First-principles data

Q: What does HSE06 give for ordered AlAs$_{0.5}$Sb$_{0.5}$(010) in #38 (8.1 Å thick layer)?
A: The work function is 4.67 eV.

Task: estimate the HSE06 result for Ti$_2$Al(10$\bar{1}$0) in #194 (7.8 Å thick layer).
Answer: work function 4.00 eV

Task: estimate the r2SCAN result for UB$_2$C(001) in #51 (4.1 Å thick layer).
Answer: work function 4.48 eV

Task: estimate the rev-vdW-DF2 result for HfIrAl$_2$(010) in #63 (9.6 Å thick layer).
Answer: work function 3.74 eV